Calculated properties

Sr₃MoO₆ in R-3 was studied in DFT (r2SCAN), where its bulk modulus B0 equals 102 GPa. Within DFT (r2SCAN), Y₃PdAl₃Si₂ in P-62m is found to have a G-modulus of 65 GPa and a modulus of elasticity of 161 GPa. Within DFT (r2SCAN), LiBiPd₂O₄ in P4/nmm is found to have a lattice thermal conductivity κa at 300 K from r2SCAN BTE calculations of 16.01 W/mK, a lattice contribution to the thermal conductivity along b at 300 K (Boltzmann transport, r2SCAN meta-GGA) of 16.01 W/mK, a lattice thermal conductivity along the c axis at 300 K (BTE, r2SCAN) of 7.16 W/mK, a thermal-conductivity-weighted median phonon mean free path at 300 K from r2SCAN BTE calculations of 104.9 nm, a directionally averaged lattice thermal conductivity κl at 300 K for a monoisotopic composition (Peierls–Boltzmann equation, r2SCAN) of 13.59 W/mK and a four-phonon contribution to the total scattering rate of heat-carrying phonons at 300 K (BTE, r2SCAN) of 5.1 %. Within DFT (r2SCAN), CaTb₂S₄ in I-42d is found to have an electron-phonon coupling strength calculated with r2SCAN at a hole concentration of 0.05 per atom of 0.665, a r2SCAN logarithmically averaged phonon energy ħω_log at a doping of 0.05 holes per atom of 16.1 meV, a superconducting Tc from an anisotropic r2SCAN calculation at a hole concentration of 0.05 per atom of 5.8 K and a r2SCAN superconducting transition temperature at a doping of 0.05 holes per atom of 5.3 K. Within DFT (r2SCAN), YPd₂Sn in Pna2₁ is found to have a formation energy per atom of -0.87 eV atom⁻¹. CaLaCoNbO₆ in Pc was studied in hybrid DFT (HSE06), where its calculated band gap equals 3.78 eV. YHf3Ir2 in Fmm2 was studied in DFT (r2SCAN), where its calculated band gap equals 0.00 eV. Within r2SCAN+rVV10, Zn₄BeS₅ in I-4m2 is found to have a bulk modulus B0 of 85 GPa. BaNb₇O₉ in P4/mmm was studied in r2SCAN with the coupling to phonons, where its electronic heat capacity coefficient γel (r2SCAN functional) equals 10.58 mJ/(mol K²). SrZn5 in P6/mmm was studied in DFT (r2SCAN), where its bulk modulus B0 equals 65 GPa. wurtz-stannite Cu₂CdSiS₄ was studied in AMSET without the carriers' screening of phonons (r2SCAN's bands fitted to HSE06's, with spin-orbit coupling), where its relative contribution of polar optical phonons to electron scattering in the pure crystal at 600 K equals 92 %, its ratio of the maximum n-type power factor along the best axis to the worst-axis power factor at the same carrier concentration (AMSET, 600 K) equals 1.8, its peak n-type thermoelectric power factor S²σ at 600 K along the most favorable axis, from AMSET equals 6.1 μW/(cm K²), its AMSET n-type conductivity at 600 K for n = 10¹⁹ cm⁻³ equals 92 S/cm and its AMSET carrier mobility at an n-type doping level of 10¹⁹ cm⁻³ and T = 600 K equals 57 cm²/Vs. Within Boltzmann equation in r2SCAN+rVV10, kesterite Cu2ZnGeS4 in I-4 is found to have a fraction of the phonon thermal conductivity carried by interband tunneling at 300 K (r2SCAN BTE) of 1.44 %, a lattice thermal conductivity anisotropy ratio κ_max/κ_min at 300 K (BTE, r2SCAN) of 1.02, a minimum principal component of κph(300 K) from the BTE at the r²SCAN level of 9.21 W/mK, a mean relative phonon linewidth at 300 K (BTE, r2SCAN) of 2.35 % and an average lattice thermal conductivity at 300 K from the Boltzmann transport equation with r2SCAN of 9.30 W/mK. Within DFT (r2SCAN), La₃CS₂ in C2/m (spin-orbit: if heavy) is found to have a r2SCAN square-wire resistivity ρ (w = 8 nm, T = 300 K, any SOC correction included) of 72.4 μΩ·cm. CaCu5-type LaNi₅ was studied in DFT (r2SCAN), where its largest local moment equals 0.50 μ_B, its volume magnetization μ0M equals 0.25 T, its unsigned degree of spin polarisation at EF equals 56 % and its energy of the lowest non-ferromagnetic order relative to the ferromagnetic state equals 25 meV per magnetic atom. Ag2TiIn in Fm-3m was studied in r2SCAN, with independent particles, where its extinction coefficient κ of the film at a wavelength of 365 nm equals 2.96 and its real part of the film's complex refractive index at 365 nm equals 2.88. Within DFT (r2SCAN), B2 ScCu in Pm-3m is found to have an rms Fermi velocity of 5.73 10⁵ m/s, a plasma frequency along the a axis of 5.60 eV, a plasma frequency along the b axis of 5.60 eV and a plasma energy along the c direction of 5.60 eV. ZnScGaO₄ in P2/m was studied in DFT (r2SCAN), where its bulk modulus B0 equals 176 GPa. Li₆CuIn₁₂ in R-3 was studied in r2SCAN+rVV10, where its bulk modulus B0 equals 42 GPa. The (11-20) surface of Hf2NiGa3 in R-3m (no spin) was studied in DFT-PBEsol, where its vacuum work function equals 4.42 eV. Ag₂CdSiTe₄ in I-42m was studied in hybrid DFT (HSE06), where its Nv*K* (electrons, HSE06) equals 0.9, its HSE06 conduction-band effective mass in the light-mass direction equals 0.11 m_0, its HSE06 electron effective mass along the heaviest direction equals 0.13 m_0, its smallest HSE06-calculated vertical energy difference between the electron band and the next band near the CB edge equals 1.16 eV, its assured Fermi surface complexity factor for electrons from HSE06 equals 0.9 and its assured DOS mass md* for electrons from HSE06 equals 0.11 m_0. Within HSE06, intrinsic part, bands filled at 300 K, BiTeS in C2/m is found to have a HSE06 SHC of -4 ħ/e S/cm and a HSE06 spin Hall conductivity with spin polarization parallel to the spin current of 14 ħ/e S/cm. Zr3TaC4 in R-3m was studied in DFT (r2SCAN), where its rms Fermi velocity equals 6.97 10⁵ m/s, its plasma frequency along the a axis equals 4.81 eV, its plasma frequency along the b axis equals 4.81 eV and its plasma energy along the c direction equals 4.57 eV. Within DFT (r2SCAN), the (11-22) surface of CdTe in P63mc is found to have an E_surf of 0.35 J m⁻². Cu4BiP10 in R3m was studied in DFT (r2SCAN), where its magnetic moment per atom equals 0.00 μ_B/atom.